With DFT-r2SCAN, we obtain for Ag$_{2}$In$_{8}$Ga$_{3}$ (space group No. 65) a width of the hyperbolic frequency range of 0.00 eV and a mean imaginary part of the interband dielectric function from 800 to 2500 nm of 89.

Calculations on Zr4TiCo (space group P4/mcc) with DFT-r2SCAN yield a width of the hyperbolic frequency range of 0.00 eV and a mean imaginary part of the interband dielectric function from 800 to 2500 nm of 59.

Calculations on Sr$_{4}$Zn$_{3}$In (space group No. 139) with DFT-r2SCAN yield a width of the hyperbolic frequency range of 0.00 eV and a mean imaginary part of the interband dielectric function from 800 to 2500 nm of 29.

With DFT-r2SCAN, we obtain for BaSr$_{2}$CaRh (space group No. 123) a width of the hyperbolic frequency range of 0.00 eV and a mean imaginary part of the interband dielectric function from 800 to 2500 nm of 22.

With DFT-r2SCAN, we obtain for Sr$_{3}$Ag$_{4}$Al$_{2}$ (space group No. 12) a width of the hyperbolic frequency range of 0.00 eV and a mean imaginary part of the interband dielectric function from 800 to 2500 nm of 39.

With DFT-r2SCAN, we obtain for SrAu$_{2}$Sn$_{2}$ (space group No. 129) a width of the hyperbolic frequency range of 0.00 eV and a mean imaginary part of the interband dielectric function from 800 to 2500 nm of 29.

Calculations on CaAg$_{5}$Zn$_{2}$ (space group No. 71) with DFT-r2SCAN yield a width of the hyperbolic frequency range of 0.00 eV and a mean imaginary part of the interband dielectric function from 800 to 2500 nm of 45.

Calculations on Y$_{4}$Mg$_{3}$Pd (space group No. 123) with DFT-r2SCAN yield a width of the hyperbolic frequency range of 0.00 eV and a mean imaginary part of the interband dielectric function from 800 to 2500 nm of 30.